{"formula": "pristine Cu(110)", "case": "surface Cu atom (bonded to 7 Cu, and to C of the adsorbate; 0.1 Å above the adsorbate-free surface's top heavy atom; Cu-Cu 2.48 to 2.53 Å, Cu-adsorbate C 1.82 Å) beside the adsorbed product of the step CoCp(CO)2 → Co(C5H5)(CO)* + CO*, coverage 0.93 per nm²", "xc": "r2SCAN on r2SCAN+rVV10 geometries", "remark": "the product may have lower forms", "Bader charge of Cu (ground state) [e]": 0.16, "Bader charge of Cu (with the core hole, counting its charge) [e]": 0.58}